Simulation summary

With HSE06@PBE, we obtain for InGaS2 (P-3m1) a calculated energy gap of 1.89 eV.
Calculations on substitutional Y on the Zr site (YZr) (site 3 of 3) in SnZr2Hf3 (Pmm2, No. 25) (1 in every 8 substituted) with PBEsol yield a lattice parameter along the a axis of 3.181 angstrom, a b-axis lattice constant of 15.22 angstrom, a lattice parameter c of 5.424 angstrom, a ⟨d_NN⟩ (dopant site, 12-fold coordination) of 3.165 angstrom and a change in cell volume per atom of 1.032 %.
Calculations on the wurtzite InSb (10-10) surface (P6_3mc, No. 186) (4.0 Å slab) with WC (remark: doubtful: it includes the strain energy of another functional's geometry) yield a surface formation energy of 0.34 J/m².
With LDA, we obtain for substitutional S on the N site (SN) (site 1 of 2) in β-Si3N4 (P6_3/m, No. 176) (1 in every 16 substituted) (remark: doubtful: it includes the strain energy of another functional's geometry) a ΔE_sub of 6.00 eV.
Calculations on ordered Sc0.5In0.5N (P3m1, No. 156) with LDA yield a cell volume per atom of 14.2 A^3/atom.
Calculations on the (010) surface of PbHfS3 (Pnma) (5.7 Å film) with PBE yield a surface formation energy of 0.49 J/m².
With PBEsol, we obtain for the (0001) surface of SnO2 (P3221) (8.3 Å film) a VBM depth below vacuum of 7.38 eV. Measurements on SnO2 (P42/mnm) find an ionisation energy of 8.6 eV.
With LDA, we obtain for layered TiLiO2 (R-3m, No. 166) an electronic density of states near the Fermi level (within about 0.4 eV) of 0.396 states/eV per atom.